amorphous HfO2 with 6.7×10¹⁴ OH/cm², reaction HfCl4 → HfCl3* + Cl* at a full inhibitor layer of pivalic acid (bound by tBuCOOH + OH* → C5H9O2* + H2O; 3.3 per nm²), less one molecule per cell,, lateral cell area: 1.19 nm² / HSE06-D3(BJ)//r2SCAN+rVV10 (remark: not checked against measurements; in the adsorbed product the ligand only bridges to the surface; one patch of a glass that a learned potential made) / energy change of reaction from isolated reactants to adsorbed products: -2.26 eV